PBEsol+DMFT predicts that Al₂Ti₂C₃ (C2/m) (applied [001]–[010] shear of +6.75%) has a long-time d-shell moment in the paramagnet (maximum over sites) of 0.083 μ_B, a largest instantaneous d-shell magnetic moment of 1.497 μ_B and an effective mass enhancement of 1.065. HSE06 gives AcLaBa₂O₄I₂ (Pm) (Amm2 atomic arrangement with 53% mixed pairs) a calculated energy band gap of 4.68 eV. HSE06 gives PbCo₂Fe (Fm3̄m) (at the lattice parameters of FeCo₂Ga) a K_0 of 318 GPa. WC gives Ga₂Ni₁₂MoTa (I4/mmm) a DOS near E_F (about ±0.4 eV) of 0.593 states/eV per atom. EAM (force field) gives Ni3Pd (Imm2) a volume per atom of 12.1 Å³/atom. LDA gives Ca₂Sr₂Si₃GeN₄ (Pm) a DOS near E_F (about ±0.4 eV) of 0.195 states/eV per atom. MS-PBEl gives Al₂Ag₂S₃Te (C2) a heat of formation of -0.63 eV atom⁻¹. PBEsol+DMFT gives Ta₇Ti (P4/mmm) (under uniaxial strain of -1% in the [001] direction) a long-time d-shell moment in the paramagnet (maximum over sites) of 0.292 μ_B, a largest instantaneous d-shell magnetic moment of 1.629 μ_B and an effective mass enhancement of 1.052. PBEsol predicts that HfLi₂K₂S₄ (C2/m) has a volume per atom of 20.8 Å³/atom. r²SCAN predicts that MgVN2 (R-3m) (spins alternating (0001) planes) has a volume per atom of 9.2 Å³/atom. LDA gives Zn₂Rh₃Sb (P3̄m1) (under uniaxial strain of -2.4% in the [112̄0] direction) a DOS near E_F (about ±0.2 eV) of 0.363 states/eV per atom. PBEsol predicts that Hg₄CdSe₂Te₃ (C2/m) has a DOS near E_F (about ±0.2 eV) of 0.480 states/eV per atom.